Simulation summary

DFT-LDA run on In5P4As (space group #119) (remark: doubtful: it includes the strain energy of another functional's geometry) finished: enthalpy of formation = -0.2 eV/atom
AM05 run on GeTiSn2O8 (space group R3m) (remark: doubtful: it includes the strain energy of another functional's geometry) finished: enthalpy of formation = -1.7 eV/atom
optB86b-vdW run on TiPtSi2 (space group Pmc21) (remark: doubtful: it includes the strain energy of another functional's geometry) finished: enthalpy of formation = -0.6 eV/atom
r2SCAN meta-GGA run on SnGe2Si9 (space group #8) finished: enthalpy of formation = 0.1 eV/atom
DFT (PBEsol) run on LaSi2NbO8 (space group #119) finished: enthalpy of formation = -2.8 eV/atom
DFT (PBEsol) run on InGa2Al3P6 (space group #8) finished: enthalpy of formation = -0.5 eV/atom
MACE-MPA-0 (machine-learned potential) run on GeSb2Se2Te2 (space group #8), sheet, layer count 1 (remark: doubtful: it includes the strain energy of another functional's geometry) finished: enthalpy of formation = -0.2 eV/atom
DFT (PBE) run on Hf4ZnSi (space group #97) finished: enthalpy of formation = -0.4 eV/atom
DFT (PBE) run on HfZr4N5 (space group R-3m) (remark: doubtful: it includes the strain energy of another functional's geometry) finished: enthalpy of formation = -1.7 eV/atom
PBE+D3(BJ) run on Sn4S2Te5Se (space group #6) finished: enthalpy of formation = -0.2 eV/atom
DFT (PBE) run on TiWC (space group #156) finished: enthalpy of formation = -0.5 eV/atom
rev-vdW-DF2 run on Nb3As (space group #223) (remark: doubtful: it includes the strain energy of another functional's geometry) finished: enthalpy of formation = -0.3 eV/atom